Simulation summary

formula, space group, system, functional, remark, result, lab value
AsBi3O3S5Sb3, "Cmm2, no. 35", middle one of the dopant pairs, rVV10, doubtful, E(pair) − E(isolated defects) 0.827 eV, -
CoCr8, "I4/mmm, no. 139", -, PBEsol, -, elastic constant C13 175.9 GPa; elastic constant C33 477.4 GPa; elastic constant C44 100.7 GPa; highest spin magnetic moment among all atomic sites 1.296 μ_B; Poisson's ratio (Hill) 0.319; polycrystalline longitudinal sound velocity 7.321 km s⁻¹, -
Pt8Ti, "I4/mmm, no. 139", "Li atom occupying a Pt lattice site (next to 11 Pt and 1 Ti), 4.17% Li doping", optB88-vdW, -, D(E) averaged from about 0.4 eV below to about 0.4 eV above EF 0.761 states/eV per atom, -
C2GaZnZr4, "P-6m2, no. 187", "Ta atom occupying a Zr lattice site (site 1 of 2), 1 out of 16", MS-B86bl, doubtful: it includes the strain energy of another functional's geometry, energy of substitution 0.2 eV, -
CSi, "Amm2, no. 38", "neutral C vacancy (next to 4 Si), 48-atom cell, C-rich growth conditions", PBEsol, -, ΔEf 1.5 eV, -
Ga3AlP3Sb, R3m, "neutral P vacancy (next to 4 Ga), 32-atom cell", LDA, "doubtful: the moment doesn't fit the electron count, so bands are partly filled on this k-mesh", theoretical energy separation between the highest filled and lowest empty states 0.000 eV, -
AgCa2Pd2(100) slab, "Immm, no. 71", 8.9 Å thick, r2SCAN+SOC, -, D(E) averaged from about 0.2 eV below to about 0.2 eV above EF 0.299 states/eV per atom, -
BaCrO4, I41/a, -, WC, doubtful: it includes the strain energy of another functional's geometry, enthalpy of formation -2.5 eV/atom, BaCrO4 (Pnma): formation enthalpy = -342.2 kcal/mol (298 K)
Ag2GeTe3, "Cmc2_1, no. 36", -, SevenNet-0 (machine-learned potential), -, atomic volume 32 Å^3/atom, -
O6PbSr2Ti, "P2_1/c, no. 14", -, HSE06, -, theoretical max. energy gap near EF 3.216 eV; theoretical energy separation between the highest filled and lowest empty states 3.216 eV, -
Ru2Si(100) slab, "C2/m, no. 12", 4.9 Å thick, r2SCAN, -, D(E) averaged from about 0.2 eV below to about 0.2 eV above EF 1.033 states/eV per atom, -
Mo3NbS8, "Cm, no. 8", -, HSE06+D3(BJ), -, theoretical E_gap 0.0 eV, -